## interstitial sulfur impurity in an asymmetric Σ75 coincidence boundary of fcc copper, (3 -4 0)/(2 -11 10), 52.2°, rank 21 among 62 sites, lowest MLIP energy first, solute density 1.04 nm⁻²
RPBE results
remark: not checked against measurements; the solute changed the boundary's structure
segregation energy relative to the most stable bulk Cu site (negative = bound): -0.44 eV